Q: What does HSE06 give for CsKSnF6 (P312) (on the lattice of CsTlSnF6)?
A: The average nearest-neighbor distance ⟨dNN⟩ is 2.195 Å and the mean bond length between the K site and its 6 nearest neighbours is 2.733 Å.

Task: estimate the HSE06 result for the magnesium beryllium cadmium telluride Mg2BeCd3Te6 (P3m1) (-1.5% equibiaxial strain in (0001), other strain components zero).
Answer: average nearest-neighbor distance ⟨dNN⟩ 2.700 Å, d_min(Mg–first shell) 2.746 Å and longest Mg–X distance (X = first-shell neighbor) 2.778 Å

Q: What does PBEsol give for AgNa2Cl3 (P-3m1) (on the lattice of KNa2Cl3)?
A: The average nearest-neighbor distance ⟨dNN⟩ is 2.886 Å and the mean bond length between the Ag site and its 6 nearest neighbours is 2.822 Å.

Q: What does PBEsol give for fct CoPt (+4.5% equibiaxial strain in (001), other strain components zero)?
A: The average nearest-neighbor distance ⟨dNN⟩ is 2.684 Å, the d_min(Pt–first shell) is 2.684 Å and the longest Pt–X distance (X = first-shell neighbor) is 2.776 Å.

Task: estimate the r2SCAN result for VNiGe (P-6m2) (+3% shear strain between [0001] and [1-100]).
Answer: average nearest-neighbor distance ⟨dNN⟩ 2.426 Å, d_min(V–first shell) 2.651 Å and longest V–X distance (X = first-shell neighbor) 2.728 Å

Task: estimate the PBEsol result for BaFeO6Se (C2) (↑↓↑↓ spin order).
Answer: average nearest-neighbor distance ⟨dNN⟩ 1.925 Å

Task: estimate the r2SCAN result for tiemannite (mercury(II) selenide) (sheared by +4.5% between the [001] and [110] axes).
Answer: average nearest-neighbor distance ⟨dNN⟩ 2.681 Å, d_min(Se–first shell) 2.681 Å and longest Se–X distance (X = first-shell neighbor) 2.684 Å

Task: estimate the HSE06 result for Na2SrBe2F8 (R-3m) (+1.2% shear strain between [11-20] and [1-100]).
Answer: average nearest-neighbor distance ⟨dNN⟩ 1.751 Å, d_min(Na–first shell) 2.366 Å and longest Na–X distance (X = first-shell neighbor) 3.039 Å

Task: estimate the PBEsol result for Bi4Sb3Se (Pm) (on the lattice of Bi4As3Se).
Answer: average nearest-neighbor distance ⟨dNN⟩ 2.986 Å and mean bond length between the Sb site and its 6 nearest neighbours 3.014 Å

Q: What does r2SCAN give for an atomically thin sheet of indium(II) telluride (InTe) (lattice parameters set to InSe values)?
A: The average nearest-neighbor distance ⟨dNN⟩ is 2.782 Å, the vertical height h between the lowest and highest atoms is 5.843 Å and the mean bond length between the Te site and its 3 nearest neighbours is 2.790 Å.

Task: estimate the r2SCAN result for Ni3Sn (P63/mmc) (+3% uniaxial strain along [11-20], other dimensions held).
Answer: average nearest-neighbor distance ⟨dNN⟩ 2.555 Å, d_min(Ni–first shell) 2.526 Å and longest Ni–X distance (X = first-shell neighbor) 2.840 Å

Q: What does r2SCAN give for Cd2Pb2SbPAs2 (P1) (on the lattice of Mg2Pb2SbPAs2)?
A: The average nearest-neighbor distance ⟨dNN⟩ is 2.638 Å and the mean bond length between the Cd site and its 4 nearest neighbours is 2.664 Å.

Q: What does r²SCAN+rVV10 give for GeNS3 (R-3) (lattice parameters set to SnNS3 values)?
A: The average nearest-neighbor distance ⟨dNN⟩ is 1.885 Å and the mean bond length between the Ge site and its 6 nearest neighbours is 2.689 Å.

Q: What does PBEsol give for N4PScZn2 (I-4) (lattice parameters set to Zn2GaPN4 values)?
A: The average nearest-neighbor distance ⟨dNN⟩ is 1.776 Å and the mean bond length between the Sc site and its 4 nearest neighbours is 2.024 Å.

Task: estimate the r²SCAN+D3(BJ) result for the zinc mercury phosphide ZnHg3P8 (C2/m) (+1.5% equibiaxial strain in (100), other strain components zero).
Answer: average nearest-neighbor distance ⟨dNN⟩ 2.296 Å, d_min(Hg–first shell) 2.482 Å and longest Hg–X distance (X = first-shell neighbor) 2.496 Å

Task: estimate the r2SCAN result for the magnesium titanium sulfide MgTiS3 (C2/c) (lattice parameters set to MgSiS3 values).
Answer: average nearest-neighbor distance ⟨dNN⟩ 2.271 Å and mean bond length between the Ti site and its 4 nearest neighbours 2.245 Å

Q: What does r2SCAN give for intermetallic WNi5Al4 (P4/mmm) (+3% equibiaxial strain in (001), other strain components zero)?
A: The average nearest-neighbor distance ⟨dNN⟩ is 2.528 Å, the d_min(W–first shell) is 2.668 Å and the longest W–X distance (X = first-shell neighbor) is 2.881 Å.

Task: estimate the HSE06 result for the gallium aluminum phosphide Ga2Al5P7 (R3m) (uniaxially strained by +2% along [11-20], zero transverse strain).
Answer: average nearest-neighbor distance ⟨dNN⟩ 2.375 Å, d_min(P–first shell) 2.373 Å and longest P–X distance (X = first-shell neighbor) 2.392 Å

Task: estimate the r2SCAN result for the cesium palladium bromide CsPdBr3 (P6_3/mmc) (lattice parameters set to CsNiBr3 values).
Answer: average nearest-neighbor distance ⟨dNN⟩ 2.888 Å and mean bond length between the Pd site and its 6 nearest neighbours 2.663 Å

Task: estimate the r2SCAN result for CN2Nb2Ta (P3m1) (lattice parameters set to TaW2CN2 values).
Answer: average nearest-neighbor distance ⟨dNN⟩ 2.197 Å and mean bond length between the Nb site and its 6 nearest neighbours 2.208 Å

Task: estimate the r2SCAN result for the lutetium tantalum selenide LuTaSe4 (P2/c) (sheared by +5.4% between the [001] and [010] axes).
Answer: average nearest-neighbor distance ⟨dNN⟩ 2.556 Å, d_min(Ta–first shell) 2.412 Å and longest Ta–X distance (X = first-shell neighbor) 2.667 Å

Q: What does HSE06 give for O8SSeTe2 (Cm) (uniaxially strained by -2.4% along [100], zero transverse strain)?
A: The average nearest-neighbor distance ⟨dNN⟩ is 1.703 Å, the d_min(O–first shell) is 1.502 Å and the longest O–X distance (X = first-shell neighbor) is 2.025 Å.

Q: What does HSE06 give for the cesium potassium gold chloride CsKAu2Cl8 (C2) (sheared by +3% between the [010] and [001] axes)?
A: The average nearest-neighbor distance ⟨dNN⟩ is 2.489 Å, the d_min(Cs–first shell) is 3.596 Å and the longest Cs–X distance (X = first-shell neighbor) is 3.757 Å.

Q: What does r2SCAN give for intermetallic TiNbMoCu (Pmmm) (+1.5% equibiaxial strain in (001), other strain components zero)?
A: The average nearest-neighbor distance ⟨dNN⟩ is 2.735 Å, the d_min(Ti–first shell) is 2.705 Å and the longest Ti–X distance (X = first-shell neighbor) is 3.282 Å.

Q: What does PBEsol give for LuIn3 (Pm-3m) (on the lattice of NpIn3)?
A: The average nearest-neighbor distance ⟨dNN⟩ is 3.220 Å and the mean bond length between the Lu site and its 12 nearest neighbours is 3.220 Å.

Q: What does r2SCAN give for the thallium silver hydride Tl3AgH4 (Imm2) (lattice parameters set to Cs3AgH4 values)?
A: The average nearest-neighbor distance ⟨dNN⟩ is 2.146 Å and the mean first-shell distance ⟨R⟩ for the Tl site is 3.048 Å.

Task: estimate the r2SCAN result for C4Si3V (R3m) (lattice parameters set to NbSi3C4 values).
Answer: average nearest-neighbor distance ⟨dNN⟩ 1.928 Å and mean bond length between the V site and its 4 nearest neighbours 2.006 Å

Q: What does r2SCAN give for Nb2Ir3Co3 (P-6m2) (on the lattice of Mo2Ir3Co3)?
A: The average nearest-neighbor distance ⟨dNN⟩ is 2.621 Å and the mean bond length between the Nb site and its 12 nearest neighbours is 2.672 Å.

Q: What does r2SCAN give for HfOS (P213) (+3% uniaxial strain along [001], other dimensions held)?
A: The average nearest-neighbor distance ⟨dNN⟩ is 2.243 Å, the d_min(Hf–first shell) is 2.082 Å and the longest Hf–X distance (X = first-shell neighbor) is 2.099 Å.

Task: estimate the PBEsol result for F2FeO8Sb2V (P-1) (lattice parameters set to FeVP2O8F2 values).
Answer: average nearest-neighbor distance ⟨dNN⟩ 1.836 Å and mean bond length between the Sb site and its 4 nearest neighbours 1.923 Å

Task: estimate the r2SCAN result for intermetallic Ca2Ni4AgBi3 (P-4m2) (lattice parameters set to Ca2Ni4AgSb3 values).
Answer: average nearest-neighbor distance ⟨dNN⟩ 2.649 Å and mean first-shell distance ⟨R⟩ for the Bi site 2.526 Å

Task: estimate the HSE06 result for Pb6SSeTe4 (Cm) (-3% equibiaxial strain in (100), other strain components zero).
Answer: average nearest-neighbor distance ⟨dNN⟩ 3.050 Å, d_min(Se–first shell) 2.997 Å and longest Se–X distance (X = first-shell neighbor) 3.224 Å